Q: What does PBE0-D3(BJ)//ωB97X-D3(BJ) give for gaseous AsCl2(NEt2) (name: dichloro(diethylamino)arsine) (remark: not checked against measurements; the ion is at best metastable)?
A: The adiabatic ionization energy is 8.07 eV.

Q: What does r²SCAN+rVV10 give for one Xe atom in borophosphosilicate glass with three B and two P to 14 Si (modelled as Si28B6P4O75) (at one cell's bottleneck, in a ring of 5 Si, 2 B and 7 O atoms, centred 2.01 Å from the nearest atom of the undisturbed glass, closest contact Xe to O 2.71 Å) (remark: the glass is a bond-switching model; bonds of the glass change; counted from a lower form of the glass)?
A: The length of the hop over the barrier is 4.3 Å, the largest net move of an atom of the glass in the hop over the barrier is 1.2 Å, the barrier of that single hop from its shallower side (at coarser settings) is 1.79 eV and the barrier of that single hop from its deeper side (at coarser settings) is 2.45 eV.

Task: estimate the ωB97M-V/C-PCM//B3LYP-D4 with no outer waters result for the half-reaction [SnF(OH)4(H2O)]⁻(aq) + 2 H⁺(aq) + 2 e⁻ → [SnF(OH)2]⁻(aq) + 3 H2O (remark: the same calculation in ωB97M-V/SMD missed its lab check).
Answer: standard reduction potential vs SHE 0.26 V

Task: estimate the HSE06-D3//r²SCAN+rVV10 result for InMe3 adsorbed on amorphous HfO2 with 6.7 OH per nm² (molecular adsorbate, areal density 0.84 nm⁻²) (remark: not checked against measurements; one small patch, and a learned potential made the glass).
Answer: adsorption energy (negative if bound) -1.34 eV

Task: estimate the LAK + Boltzmann transport result for thin melt-quenched Al2O3 liner on Os2Al3-type Ru2Al3(110) (51×10¹⁸ atoms/m² layer, arithmetic mean of 2 samples, lateral supercell area 155 Å²) (remark: the same calculation in r2SCAN missed its lab check on pure metals; a learned potential made the layer).
Answer: diffuseness 1 - p of electron scattering (share of drift momentum lost, 0 if specular) 0.851, added resistivity times thickness per surface of a thick film (averaged over current directions) 43.67 μΩ cm nm, added resistivity times thickness per surface of a thick film (current along [1-10]) 29.24 μΩ cm nm and added resistivity times thickness per surface of a thick film (current along [001]) 58.13 μΩ cm nm

Q: What does rev-vdW-DF2 on r²SCAN+rVV10 geometries give for single Ta atom on freestanding pristine monolayer PtSe2 in the 1T phase (remark: not checked against measurements)?
A: The barrier to pass through the sheet from where it lands is 1.11 eV.

Task: estimate the GGA-PBEsol result for C [Fd-3m] (in shear on (111) along [-1-12], other stresses relaxed) (remark: past the peak, where the crystal may have given way).
Answer: true shear stress (at 28.4% shear strain) 125.3 GPa

Q: What does ωB97M-V/SMD//B3LYP-D4 with 12 explicit outer waters give for the reaction [MoO4]²⁻ + C2H2O4 ⇌ [MoO3(C2O4)(H2O)]²⁻ in aqueous solution (ligand, in any protonation state: oxalate) (remark: not checked against measurements, and ωB97M-V/SMD's mean absolute error on binding constants is 1.8 log units)?
A: The log10 of the equilibrium constant at 25 °C is 9.1 and the standard Gibbs energy of reaction at 25 °C is -51.8 kJ/mol.

Q: What does r²SCAN+rVV10 give for a free-standing (100) slab of polar orthorhombic (Pca21) Hf0.5Zr0.5O2 with 6 cation layers (polar c axis, layer-by-layer Hf/Zr ordering, no adsorbates) (remark: not checked against measurements)?
A: The surface stress along the cell's 5.04 Å edge (positive if tensile) is 1.05 N/m, the surface stress perpendicular to the cell's 5.04 Å edge (positive if tensile) is 0.92 N/m and the magnitude of the shear surface stress along the cell's 5.04 Å edge is 5.66 N/m.

Q: What does r²SCAN give for O at an interstitial site in amorphous In-Ga oxide (In:Ga = 2:1 at. ratio) (defect charge -1, three O–In bonds of 2.08, 2.15 and 2.25 Å) (remark: a learned potential made the glass; a lower form of another sort isn't counted; the holes would rather be in the valence band)?
A: The Bader charge of that O is -1.11 e.

Q: What does RPBE on r²SCAN geometries give for the recoil ejection of F from the surface of silicon (100) (clean p(2×2) asymmetric-dimer starting surface, HF uptake 1.7 nm⁻²) (outermost F atom with 1 F-Si bond to the surface, recoil along the outward surface normal, 1.18 nm² cell, 0 K) (remark: the same calculation in r2SCAN missed its lab check on differences between elements' cohesive energies)?
A: The frozen-atom removal energy (to take neutral F far away with every atom frozen) is 5.58 eV.

Q: What does GGA-PBEsol give for Ir7Sc4Ge6 [Im-3m] (r2SCAN-optimized geometry)?
A: The mean Fermi velocity is 3.31 ×10⁵ m/s.

Q: What does LC-ωPBE-D3(BJ)/SMD//B3LYP-D4 give for the reaction of F⁻ with the Ge(GeH3)(OH)2–H cluster model of Ge that breaks the Ge–H bond in water (3 added explicit waters, c(etchant) = 1 mol/L, along the associative path) (remark: this method missed its lab check)?
A: The Gibbs energy of the reactant complex relative to the separated reactants (25 °C) is 33.3 kJ/mol, the Gibbs energy of the first transition state relative to the separated reactants (Ge-F forms, 25 °C) is 54.2 kJ/mol, the Gibbs energy of the first intermediate relative to the separated reactants (adduct, 25 °C) is 51.3 kJ/mol, the Gibbs energy of the second transition state relative to the separated reactants (Ge-H breaks, 25 °C) is 142.2 kJ/mol, the Gibbs energy of the second intermediate relative to the separated reactants (with the bond broken and a new group on the center, 25 °C) is 142.4 kJ/mol and the Gibbs energy of the third transition state relative to the separated reactants (2 H transfers, 25 °C) is 154.1 kJ/mol.

Task: estimate the r²SCAN+rVV10//rev-vdW-DF2 result for the reaction Ti(CH3)2Cp2(g) + 2/3 Si3H8(g) → TiSi2(s) + 12/5 CpH(g) + 52/15 H2(g) (remark: this method missed its lab check, putting depositions too far uphill).
Answer: electronic reaction energy 1.33 eV, reaction free energy with each gas at 1 bar (200 °C) -1.37 eV, reaction free energy with each gas at 1 bar (300 °C) -1.86 eV and reaction free energy with each gas at 1 bar (400 °C) -2.35 eV

Task: estimate the r²SCAN-D4//PBE0-D3(BJ) result for the gas-phase reaction ZrCp2Me2 → ZrCpMe2 + Cp (remark: not checked against measurements).
Answer: bond dissociation enthalpy at 298 K 407.8 kJ/mol

Q: What does rev-vdW-DF2 on r²SCAN+rVV10 geometries give for lone chromium adatom on suspended monolayer graphene with a carbon monovacancy (remark: not checked against measurements; leaving the opening costs more)?
A: The barrier to pass through the sheet from where it lands is 3.21 eV.

Q: What does scalar-relativistic LDA give for an isolated neutral Rb–In atom pair (collision treated classically, repulsive wall only, lowest state found, as a function of relative translational energy) (remark: not checked against measurements)?
A: The momentum-transfer cross section (at 100 eV) is 5.13 Å², the momentum-transfer cross section (at 300 eV) is 3.18 Å², the momentum-transfer cross section (at 1000 eV) is 1.78 Å² and the momentum-transfer cross section (at 3000 eV) is 0.934 Å².

Task: estimate the r²SCAN-D4//ωB97X-D3(BJ) result for gaseous V(NEtMe)2⁺ (triplet, cation of: bis(ethylmethylamido)vanadium) (remark: the singlet is spin-contaminated, so the true gap is probably about twice this).
Answer: electronic energy of the singlet relative to the triplet 0.43 eV

Task: estimate the PW6B95-D3(BJ)//ωB97X-D3(BJ) result for the gas-phase reaction MoOF4 + SiH(OSiH3)3 → MoO(Si(OSiH3)3)F3 + HF (second reactant: a molecular model of a hydride; surface modeled: silica) (remark: not checked against measurements).
Answer: reaction enthalpy at 298 K 76.8 kJ/mol

Task: estimate the transition-state theory on rev-vdW-DF2//r²SCAN+rVV10 result for the reaction O-H* + Ti(OiPr)4 → O-Ti(OiPr)3* + iPrOH (first ligand exchange) on anatase TiO2(001) ALD starting surface with 4.7 terminal hydroxyls (OH) per nm² (surface cell area 1.28 nm²) (remark: r2SCAN+rVV10 missed its lab check on barriers; a barrierless path may exist; a lower path may exist; the products lie above the transition state).
Answer: log10 of the rate constant of crossing the barrier in s⁻¹ (from the adsorbed state, 100 °C) 10.5, log10 of the rate constant of crossing the barrier in s⁻¹ (from the adsorbed state, 200 °C) 10.9, log10 of the rate constant of crossing the barrier in s⁻¹ (from the adsorbed state, 300 °C) 11.2 and log10 of the rate constant of crossing the barrier in s⁻¹ (from the adsorbed state, 400 °C) 11.4

Task: estimate the r²SCAN+rVV10 result for the band of the O-H stretch of weakly hydrogen-bonded OH bonded to Si (one mode per cell) at the reacting site after the step O-HfCl3* + N2H4 → O-HfCl2(NHNH2)* + HCl (earlier: HfCl4 binds at O-H and loses Cl as HCl) on α-cristobalite SiO2(101) surface with 4.9 single silanol groups per nm² (1.6 nm² supercell) (remark: the product may have lower forms).
Answer: mean length of the stretching bonds 0.965 Å, Cartesian force constant between the bond's two atoms (along the bond) 48.0 eV/Å² and hydrogen-bond length from H to Cl 2.48 Å

Task: estimate the rev-vdW-DF2 result for the band of the In-F stretch of F bonded to two In (4 modes per cell) on fluorinated bixbyite In2O3(111), with 10.1 F per nm² (1.8 nm² supercell) (remark: not checked against measurements; one of several forms of this termination; less sure, as it couples to atoms that were held).
Answer: infrared intensity (per cell, field normal to the surface) 64 km/mol

Task: estimate the r²SCAN result for interstitial C at the asymmetric 35.4° grain boundary (1 -4 1)/(-11 -4 5) (Σ27) in bcc Mo (site ranked 64 of 67 from the most stable by a learned potential, 0.79 solute atoms per nm²) (remark: not checked against measurements).
Answer: segregation energy from its most stable site in bulk Mo (negative if bound) -0.27 eV

Task: estimate the ωB97M(2)//PBE0-D3(BJ) result for the gas-phase reaction W(NtBu)2(NMe2)2 + HF → W(NtBu)2F(NMe2) + HNMe2 (remark: not checked against measurements; the reactants first form a complex; the barrier from the reactants' complex may be much higher).
Answer: activation enthalpy at 298 K (one step, from separated reactants) -26.9 kJ/mol